HSE predicts that the Vac_Si defect in zircon (ZrSiO4) (net spin 0 μB at charge -2 and 1 μB at charge -3, in a metastable form at charge -2) (remark: one charge is never the lowest (negative U)) has a charge-state transition level (2-/3-) referenced to the VBM of 2.16 eV and a charge-state transition level (2-/3-) under the CBM of 4.30 eV.